Calculated properties

Compound; Symmetry; Functional; Remark; Result
tetragonal Li₄Ag₄Au; I4/mmm; r2SCAN meta-GGA; -; "colour parameter L* 94; a* (CIELAB colour) -1; yellowness (b*) 4; CIELAB chroma 4"
tetragonal KRhP; P4/nmm; r2SCAN+rVV10; -; "average Bader volume per K atom 34.2 Å^3; average Bader volume per Rh atom 17.1 Å^3; average Bader volume per P atom 25.6 Å^3"
orthorhombic Tl₃Mg₂Cl₇; Cmmm; r2SCAN+rVV10 shifted to the HSE06 gap; -; "refractive index extrapolated to infinite wavelength 1.96; ion-clamped dielectric constant 3.85; n at 589 nm 2.01; birefringence Δn at long wavelengths 0.019; double refraction for 589 nm light 0.021; V_d 26"
Ta4Nb3Sn; P4/mmm; r2SCAN meta-GGA; -; "modulus of rigidity 59.2 GPa; elastic modulus (E) 160 GPa; Poisson's ratio (μ) 0.35; ρ_calc 12.6 g/cm³; bulk modulus of elasticity 181 GPa; universal elastic anisotropy index 0.09"
K2NaVF6; R-3m; r2SCAN+U; -; net magnetic moment μ 0.20 μB per atom
tetragonal RbTl₂PaF₈; I-4m2; r2SCAN meta-GGA; -; volume 19.4 Å³ per atom
tetragonal BaYCuCoO₅; P4/nmm; r2SCAN+U; -; "pressure derivative of the band gap -4.7 meV/GPa; calculated dE_g/d ln V 0.61 eV; d ln M/d ln V 0.17; bulk modulus of elasticity 129 GPa"
cubic Rh₅Cu₅B₂; F-43m; r2SCAN meta-GGA; -; "absorptive part of the interband relative permittivity at 3 eV 17; absorptive part of the interband relative permittivity at 5 eV 5.8"
Zr2Ti3S2; C2/m; r2SCAN meta-GGA; -; volume 16.4 Å³ per atom
monoclinic Pd₂AuGa₈; C2/m; r2SCAN meta-GGA; -; E_form -0.24 eV atom⁻¹
orthorhombic Na₂CdBr₂Cl₂; Cmmm; r2SCAN+rVV10 shifted to the HSE06 gap; -; "a-axis refractive index at 589 nm 1.80; refractive index at 589 nm for light polarized along b 1.77; real part of the refractive index for E ∥ c at 589 nm 1.81"
monoclinic Na₃Y₂ScTe₆; C2/m; r2SCAN+rVV10; -; "number of electrons in occupied 4d states per Y atom 1.8; number of electrons in occupied 3d states per Sc atom 1.6; band center ε_3d − E_VBM of occupied Sc states -2.04 eV; number of electrons in occupied 5s states per Te atom 1.7; band center ε_5s − E_VBM of occupied Te states -10.41 eV; number of electrons in occupied 5p states per Te atom 4.8"
half-Heusler MnNiAs; -; r2SCAN meta-GGA; -; "bare Drude plasma energy 4.95 eV; energy of the lowest-lying plasmon 1.33 eV; width of the transparency window above the plasmon 0.00 eV; solar absorptance at zero transmittance 52 %; light transmittance τ_v of a 10 nm layer 36 %; mean imaginary dielectric constant ε₂ due to interband transitions at wavelengths of 800 to 2500 nm 11"
orthorhombic LaCo₂Si₄; Pnma; r2SCAN meta-GGA; -; mean imaginary dielectric constant ε₂ due to interband transitions at wavelengths of 800 to 2500 nm 23
La3AcZr4O14; R-3m; r2SCAN meta-GGA; -; volume 14.6 Å³ per atom
tetragonal Pd (palladium); I4/mmm; r2SCAN meta-GGA; elastically unstable; "elastic constant C11 165 GPa; elastic constant C12 202 GPa; elastic constant C13 174 GPa; elastic constant C33 209 GPa; elastic constant C44 81.3 GPa; elastic constant C66 105 GPa"